Simulation summary

Within ωB97M-V//r²SCAN+rVV10, the reaction O-Ti(OiPr)3* + H2O → O-Ti(OH)(OiPr)2* + iPrOH (co-reactant's ligand exchange; following O-H* + Ti(OiPr)4 → O-Ti(OiPr)3* + iPrOH; the grafted Ti is bonded to two O and one OH of the surface) on amorphous Ta$_{2}$O$_{5}$ with a surface OH concentration of 4.7 per nm² (1.27 nm² surface cell) (remark: r2SCAN+rVV10 missed its lab check on barriers; one patch of a glass that a learned potential made; the barrier may be largely the molecule's release from another site) is found to have an activation energy from the adsorbed state of 1.07 eV, an energy of the transition state above the separated reactants of 0.35 eV and a reverse barrier from the adsorbed products of 0.09 eV.
Within r²SCAN on r²SCAN+rVV10 geometries, an S atom (in F3S, which has no bond to the surface; bonded to 3 F) of reacted SF6 (split into F3S (with no bond to the surface) and 3 × F (on Al)) on clean Al(111) (adsorbed at an areal density of 0.91/nm²) (remark: other products may be lower; a charge-transfer final state, so the main line may lie higher) is found to have a Bader charge on core-ionised S, counting the hole's positive charge of 1.37 e and a Bader electrons gained by the adsorbate upon core-hole creation (overestimates the charge transfer) of 1.05.
Ca on Ga's site next to Ca on Ga's site in wurtzite GaN in P63mc (charge -1, spin 1/2, about Cs symmetry, nucleus: Ga with 4 N at 1.91 to 1.94 Å, 1.91 Å from the atom with the most spin, mean of 2 alike) was studied in r²SCAN on HSE06 geometries (remark: the isotropic part lacks core polarization; in a test radical the isotropic part was over 25% off the all-electron value), where its isotropic hf interaction constant a of ⁶⁹Ga equals -97.9 MHz and its ⁶⁹Ga anisotropic hyperfine parameter b (A∥ = a + 2b) equals -1.96 MHz.
Within HSE06, H interstitial near SiO$_{2}$ on both polar faces of Al$_{0.25}$Ga$_{0.75}$N (a-SiO$_{2}$, 1.5 Å from interface 1 on metal-polar Al$_{0.25}$Ga$_{0.75}$N(0001), 1 O neighbours for q = +1, 1 Ga neighbours for q = -1) (remark: one site in one model; shallow levels aren't counted) is found to have a lowest-energy charge state with the Fermi level at the Al$_{0.25}$Ga$_{0.75}$N valence band edge of 1 e and a q(E$_{F}$ = E$_{CBM}$), Al$_{0.25}$Ga$_{0.75}$N of -1 e.
[Pb(SO$_{4}$)$_{2}$(H$_{2}$O)$_{3}$]2− in water (roughly square pyramidal, singlet, ligand bound by 2 sulfuryl O; ligand, in any protonation state: sulfate) was studied in ωB97M-V/SMD//B3LYP-D4 with no outer waters, where its highest occupied MO energy equals -9.612 eV, its LUMO level (possibly a diffuse orbital) equals 0.754 eV, its ΔG$_{solv}$ (implicit solvent) equals -849.3 kJ mol⁻¹ and its dipole moment μ about the centre of mass equals 23.41 D.
Within HSE06, a N-for-O substitution adjacent to a N-for-O substitution in bixbyite yttria (charge +1, spin 1/2, about C2 symmetry, nucleus: O with 4 Y at 2.23 to 2.34 Å, 4.63 Å from the atom with the most spin, mean of 4 alike) is found to have a Fermi contact hyperfine coupling a$_{iso}$ of ¹⁷O of -2.43 MHz, a ¹⁷O anisotropic HFCC A$_{aniso}$ (A∥ = A$_{iso}$ + 2A_aniso) of -0.73 MHz, a ¹⁷O quadrupole coupling constant of -0.83 MHz, a η$_{Q}$ of 0.57, an integrated spin magnetization in the atom's Voronoi volume of 0.004 electrons and a p-orbital spin population in the atom's PAW sphere of 0.004 electrons.
Within r²SCAN on HSE06 geometries, a Si-for-Al substitution adjacent to a Zn-for-Al substitution in sapphire (aluminum oxide) (charge -1, spin 1/2, about C1 symmetry, nucleus: O with 3 Al at 1.79 to 1.91 Å, 2.36 Å from the atom with the most spin) (remark: this charge is never the stable one; in a test radical the isotropic part was over 25% off the all-electron value) is found to have a Fermi contact hyperfine coupling a$_{iso}$ of ¹⁷O of -118 MHz and a ¹⁷O anisotropic HFCC A$_{aniso}$ (A∥ = A$_{iso}$ + 2A_aniso) of -13.5 MHz.
An O atom (bonded to 2 In and 1 Zn at 2.01 to 2.10 Å) in amorphous In-Zn mixed oxide with a molar In-to-Zn ratio of 2:1 (defect-free, melt-quenched sample 8) was studied in r²SCAN (remark: such values missed their lab check; a learned potential made the glass), where its ¹⁷O quadrupolar coupling constant C_Q equals 5.50 MHz and its asymmetry parameter η of the electric field gradient tensor equals 0.75.
Within r²SCAN+rVV10, the reaction La-O + CH3OH → La-OCH3 + H-O of one molecule with one La-O bond in LaAlO$_{3}$ with an amorphous structure (at one 2.79 Å bond picked for a low transition state, with the attacked La bonded to 6 O, and the leaving O to 4 La at angles of 87°, 127° and 130° to the bond, in the product) (remark: a learned potential made the glass; other bonds change too; the molecule falls apart with no barrier; the attacked bond doesn't fully break) is found to have a net Bader charge of the lanthanum atom under attack of 2.12 e, a Bader charge q(O) of the leaving atom of -1.38 e, a Bader effective charge of the O atom originating from the molecule of -1.35 e and a Bader charge q(H) of the transferred atom of 0.62 e.
the reaction Ru(tmm)(CO)3* → Ru(CO)3* + tmm* on Al-terminated RuAl(100) precovered with 3.1 CH3CH(CH2)CH3 per nm² (1.61 nm² cell, tmm: trimethylenemethane) was studied in harmonic transition-state theory on optB88-vdW//rev-vdW-DF2 (remark: the same calculation in rev-vdW-DF2 missed its lab check on clean surfaces' barriers; only an estimate, as no saddle converged; may be too fast, as any rise to the separated fragments isn't counted), where its log10 of the forward rate constant in s⁻¹ at 200 °C equals -17.5, its log10 of the forward rate constant in s⁻¹ at 300 °C equals -12.2, its log10 of the forward rate constant in s⁻¹ at 400 °C equals -8.5 and its common logarithm of the reaction probability per surface collision from the gas phase at 300 °C, layer blocking not included equals -18.7.
aqueous-phase rupture of the Si-H bond of the Si model Si(SiH$_{3}$)(OH)$_{2}$-H by OH⁻ accompanied by N(CH$_{3}$)$_{4}$⁺ (3 extra explicit H2O, [preassociated etchant] = 1 M, associative mechanism) was studied in ωB97M-V/SMD//B3LYP-D4 (remark: this method missed its lab check), where its ΔG‡ component at 25 °C from the electronic energy in vacuum equals 89.2 kJ mol⁻¹, its continuum solvation component of the Gibbs free energy barrier at 25 °C equals -41.6 kJ mol⁻¹, its vibrational zero-point term in the activation Gibbs energy at T = 25 °C equals -9.2 kJ mol⁻¹, its thermal enthalpy contribution to ΔG‡ at 25 °C equals -2.4 kJ mol⁻¹ and its entropic component of the activation free energy (−TΔS, 25 °C) equals 6.1 kJ mol⁻¹.
An O atom (bonded to 3 Ga; 2.49 Å from the defect) at interstitial H (charge -1; as a hydroxyl; nearest metals Ga at 2.5 Å, Ga at 2.5 Å, Ga at 2.7 Å, Ga at 2.9 Å and Ga at 3.1 Å) in amorphous Ga2O3 was studied in HSE06 on r²SCAN geometries (remark: such values missed their lab check; a learned potential made the glass; metals trap two of the electrons), where its ¹⁷O quadrupolar coupling constant C_Q equals 5.82 MHz.